First-principles data

formula  system  theory  remark  result
amorphous SiO2 with 4.1 OH/nm²  reaction [C5H13O2Si]* + Ru(dmbd)(CO)3 → [C5H13O2Si]Ru(dmbd)(CO)2* + CO (Ru(dmbd)(CO)3 = tricarbonyl(2,3-dimethylbutadiene)ruthenium) at a full inhibitor layer of trimethoxy(propyl)silane (bound by Si(nPr)(OMe)3 + H* → SiC5H13O2* + CH4O; 2.8 per nm²), 1.45 nm² supercell, gas pressure 10 Pa  transition-state theory on r²SCAN+rVV10  not checked against measurements; one patch of a glass that a learned potential made; the slab has a lower form; with estimated vibrations  Arrhenius activation energy referenced to the adsorbed state at 250 °C 2.02 eV; lg(A/s⁻¹) for the forward reaction of the adsorbed reactant, T = 250 °C 11.1; log10[k(250 °C)/s⁻¹] for the adsorbed precursor state reacting -8.4; lg(k_rev/s⁻¹), T = 250 °C 10.3; log10 of the reactive sticking probability at 250 °C -22.2
hydroxylated ZrO2(-111) in the monoclinic phase, with 4.5 bridging OH/nm²  reaction Ru(tmm)(CO)3 → Ru(tmm)(CO)2* + CO (Ru(tmm)(CO)3 = tricarbonyl(trimethylenemethane)ruthenium) at a full inhibitor layer of butanal (bound by butanal + H* → C4H9O*; 3.0 per nm²), less one molecule per cell,, 1.33 nm² supercell, gas pressure 10 Pa  transition-state theory on optB88-vdW//r²SCAN+rVV10  not checked against measurements; with estimated vibrations  Arrhenius activation energy referenced to the adsorbed state at 250 °C 1.84 eV; log10[k(250 °C)/s⁻¹] for the adsorbed precursor state reacting -4.7; lg(k_rev/s⁻¹), T = 250 °C 11.5; log10 of the reactive sticking probability at 250 °C -12.7
bare W(110)  reaction HfCl4 → HfCl3* + Cl* at a full inhibitor layer of benzenethiol (bound by PhSH → C6H5* + S* + ½ H2; 2.0 per nm²), 1.48 nm² cell, gas at 10 Pa  transition-state theory on optB88-vdW//r²SCAN+rVV10  not checked against measurements; with estimated vibrations  Arrhenius activation energy referenced to the adsorbed state at 250 °C 0.29 eV; log10[k(250 °C)/s⁻¹] for the adsorbed precursor state reacting 10.3; lg(k_rev/s⁻¹), T = 250 °C 12.3; log10(forward TOF / s⁻¹) at 250 °C, without the back reaction 4.1
amorphous Al2O3 with 7.2 OH/nm²  reaction O-H* + SiMe3(NMe2) → O-SiMe3* + HNMe2 (SiMe3(NMe2) = (dimethylamino)trimethylsilane), 1.11 nm² supercell, gas pressure 10 Pa  transition-state theory on rev-vdW-DF2//r²SCAN+rVV10  this method missed its lab check on sticking probabilities; a higher saddle may lie on the way; one patch of a glass that a learned potential made; the saddle may be that of another motion; the slab has a lower form  Arrhenius activation energy referenced to the adsorbed state at 250 °C 0.75 eV; log10[k(250 °C)/s⁻¹] for the adsorbed precursor state reacting 5.9; lg(k_rev/s⁻¹), T = 250 °C 13.0; log10 of the reactive sticking probability at 250 °C -5.7
amorphous HfO2 with 6.7 OH/nm²  reaction C4H10N* + H2O → BuNH2 + OH* at a full inhibitor layer of butylamine (bound by BuNH2 + OH* → C4H10N* + H2O; 4.2 per nm²), 1.19 nm² supercell, gas pressure 10 Pa  transition-state theory on optB88-vdW//r²SCAN+rVV10  r2SCAN+rVV10 missed its lab check on layers' densities and losses; a higher saddle may lie on the way; a lower path may exist; an unconfirmed saddle; one patch of a glass that a learned potential made; with estimated vibrations  Arrhenius activation energy referenced to the adsorbed state at 250 °C 1.06 eV; log10[k(250 °C)/s⁻¹] for the adsorbed precursor state reacting 5.5; lg(k_rev/s⁻¹), T = 250 °C 7.3; log10 of the reactive sticking probability at 250 °C -4.4
Co (0001), bare  reaction CoCp2 → C10H9Co* + H* (by C-H scission; CoCp2 = bis(cyclopentadienyl)cobalt) at a full inhibitor layer of acetylacetone (enol) (bound by Hacac → C5H7O2* + ½ H2; 2.7 per nm²), less one molecule per cell,, 1.47 nm² supercell, gas pressure 10 Pa  transition-state theory on optB88-vdW//r²SCAN+rVV10  not checked against measurements; its electronic state is in doubt; with estimated vibrations  Arrhenius activation energy referenced to the adsorbed state at 250 °C 0.57 eV; log10[k(250 °C)/s⁻¹] for the adsorbed precursor state reacting 7.6; lg(k_rev/s⁻¹), T = 250 °C 5.8; log10 of the reactive sticking probability at 250 °C 0.0
non-crystalline Si3N4 with areal densities of 4.3 F and 4.3 NH per square nanometre  reaction N-H* + SiMe3(NMe2) → N-SiMe3* + HNMe2 (SiMe3(NMe2) = (dimethylamino)trimethylsilane), 1.16 nm² supercell, gas pressure 10 Pa  transition-state theory on HSE06-D3(BJ)//r²SCAN+rVV10  r2SCAN+rVV10 missed its lab check on sticking probabilities; its edge-sharing tetrahedra may be unusually reactive; one patch of a glass that a learned potential made; the slab has a lower form  Arrhenius activation energy referenced to the adsorbed state at 250 °C 1.21 eV; log10[k(250 °C)/s⁻¹] for the adsorbed precursor state reacting 0.1; lg(k_rev/s⁻¹), T = 250 °C -3.8; log10 of the reactive sticking probability at 250 °C -10.9
amorphous Si2N2O slab bearing NH2 (1.7 nm⁻²), OH (3.4 nm⁻²) and NH (3.4 nm⁻²)  reaction Ru(tmm)(CO)3 → Ru(tmm)(CO)2* + CO (Ru(tmm)(CO)3 = tricarbonyl(trimethylenemethane)ruthenium), 1.18 nm² supercell, gas pressure 10 Pa  transition-state theory on HSE06-D3(BJ)//r²SCAN+rVV10  r2SCAN+rVV10 missed its lab check on sticking probabilities; its edge-sharing tetrahedra may be unusually reactive; one patch of a glass that a learned potential made; the slab has a lower form; with estimated vibrations  Arrhenius activation energy referenced to the adsorbed state at 250 °C 1.72 eV; log10[k(250 °C)/s⁻¹] for the adsorbed precursor state reacting -3.2; lg(k_rev/s⁻¹), T = 250 °C 7.9; log10 of the reactive sticking probability at 250 °C -13.9
Ru (0001), bare  reaction [C2H3O2]* + Ru(C6H6)(chd) → [C2H3O2]Ru(C6H6)* + chd (Ru(C6H6)(chd) = (benzene)(1,3-cyclohexadiene)ruthenium) at a full inhibitor layer of acetic acid (bound by AcOH → C2H3O2* + ½ H2; 7.6 per nm²), 1.57 nm² supercell, gas pressure 10 Pa  transition-state theory on optB88-vdW//r²SCAN+rVV10  not checked against measurements; from a constrained structure, not a true saddle; the true top may be higher; with estimated vibrations  Arrhenius activation energy referenced to the adsorbed state at 250 °C 2.72 eV; log10[k(250 °C)/s⁻¹] for the adsorbed precursor state reacting -13.4; log10 of the reactive sticking probability at 250 °C -28.3
Cu (111), bare  reaction CH3O3S* + H2 → MeSO3H + H* at a full inhibitor layer of methanesulfonic acid (bound by MeSO3H → CH3SO3* + ½ H2; 5.4 per nm²), 1.48 nm² supercell, gas pressure 10 Pa  transition-state theory on optB88-vdW//r²SCAN+rVV10  r2SCAN+rVV10 missed its lab check on layers' densities and losses  Arrhenius activation energy referenced to the adsorbed state at 250 °C 0.47 eV; log10[k(250 °C)/s⁻¹] for the adsorbed precursor state reacting 7.9; lg(k_rev/s⁻¹), T = 250 °C 4.6; Ea,des of the gaseous product at 250 °C (Arrhenius) 0.93 eV; log10(k_des/s⁻¹) of the gaseous product at 250 °C 9.8; log10 of the reactive sticking probability at 250 °C -9.8
TiN(111) with F adsorbed at full coverage in the would-be N positions of the next layer  reaction F* + aniline → NHPh* + HF, 0.93 nm² supercell, gas pressure 10 Pa  transition-state theory on optB88-vdW//r²SCAN+rVV10  r2SCAN+rVV10 missed its lab check on sticking probabilities  Arrhenius activation energy referenced to the adsorbed state at 250 °C 2.41 eV; log10[k(250 °C)/s⁻¹] for the adsorbed precursor state reacting -11.9; lg(k_rev/s⁻¹), T = 250 °C 1.5; log10 of the reactive sticking probability at 250 °C -23.3
clean silicon (100) surface with p(2×2) ordering of buckled dimers  reaction SiH3Me → SiH2Me* + H* (SiH3Me = methylsilane), 1.18 nm² supercell, gas pressure 10 Pa  transition-state theory on HSE06-D3(BJ)//r²SCAN+rVV10  r2SCAN+rVV10 missed its lab check on sticking probabilities; a lower path may exist  Arrhenius activation energy referenced to the adsorbed state at 250 °C 0.32 eV; log10[k(250 °C)/s⁻¹] for the adsorbed precursor state reacting 9.2; lg(k_rev/s⁻¹), T = 250 °C -6.7; log10 of the reactive sticking probability at 250 °C -0.4
Mo (110), bare  reaction Ru(tmm)(CO)3 → Ru(tmm)(CO)2* + CO* (Ru(tmm)(CO)3 = tricarbonyl(trimethylenemethane)ruthenium) at a full inhibitor layer of butanethiol (bound by BuSH → C4H9S* + ½ H2; 5.9 per nm²), 1.54 nm² supercell, gas pressure 10 Pa  transition-state theory on optB88-vdW//r²SCAN+rVV10  not checked against measurements; from a constrained structure, not a true saddle; the inhibitors move aside, over an unknown barrier; with estimated vibrations  Arrhenius activation energy referenced to the adsorbed state at 250 °C 3.69 eV; log10[k(250 °C)/s⁻¹] for the adsorbed precursor state reacting -24.7; log10 of the reactive sticking probability at 250 °C -38.8
AlN(0001) with 3/4 ML NH2 and 1/4 ML NH3 on the top-layer Al atoms  reaction N-H* + Hf(NMe2)4 → N-Hf(NMe2)3* + HNMe2 (Hf(NMe2)4 = tetrakis(dimethylamido)hafnium), 1.00 nm² supercell, gas pressure 10 Pa  transition-state theory on ωB97M-V//r²SCAN+rVV10  r2SCAN+rVV10 missed its lab check on sticking probabilities; crowded by its periodic images; the polar slab has an unscreened field  Arrhenius activation energy referenced to the adsorbed state at 250 °C 0.63 eV; log10[k(250 °C)/s⁻¹] for the adsorbed precursor state reacting 5.0; log10 of the reactive sticking probability at 250 °C -7.3
Cu2O(100) slab with 5.6 bridge-bonded OH per nm² (native Cu oxide model)  reaction O-H* + Ti(NMe2)4 → O-Ti(NMe2)3* + HNMe2 (Ti(NMe2)4 = tetrakis(dimethylamido)titanium), 1.43 nm² supercell, gas pressure 10 Pa  transition-state theory on HSE06-D3(BJ)//r²SCAN+rVV10  r2SCAN+rVV10 missed its lab check on sticking probabilities  Arrhenius activation energy referenced to the adsorbed state at 250 °C 0.21 eV; log10[k(250 °C)/s⁻¹] for the adsorbed precursor state reacting 8.6; lg(k_rev/s⁻¹), T = 250 °C 8.0; log10 of the reactive sticking probability at 250 °C -0.1